TASK predicts that a vacant O site near the interface of (001)-oriented monoclinic HfO₂ on amorphous SiO₂ (within a-SiO₂, 6.2 Å beyond interface 2, first shell of 2 Si) (remark: one site in one model; a metastable level in HSE06; includes a wider rearrangement of the stack; not converged with the cell's size; the same calculation in HSE06 missed its lab check) has a Fermi level above the monoclinic HfO₂ VBM at which charge states +2 and +1 have equal formation energy of 2.74 eV.